monoclinic hafnia, Ba(Hf)-V(O), charge +1, spin 1/2, on the O site with 3 Hf at a mean 2.08 Å, about C1 symmetry, nucleus: Hf with 7 O at 2.05 to 2.26 Å, 2.25 Å from the atom with the most spin
functional: r²SCAN on HSE06 geometries
remark: this charge is never the stable one; the isotropic part lacks core polarization
isotropic component of the ¹⁷⁷Hf hyperfine tensor: -11.5 MHz
dipolar ¹⁷⁷Hf hyperfine coupling constant T (A∥ = a_iso + 2T): 0.33 MHz